First-principles data

| Compound | Symmetry | System | Method | Result |
|---|---|---|---|---|
| CrTiTaO6(100) surface | No. 102 | terminated by 3 O over CrTiTa | r2SCAN+U | m_loc of the uppermost Cr sites 2.36 μ_B |
| Pd3Pt2Ag | P4/mmm | (100) surface, ending in half a plane of Pd over Pt2Ag | DFT (r2SCAN) | m_loc of the uppermost Pd sites 0.11 μ_B |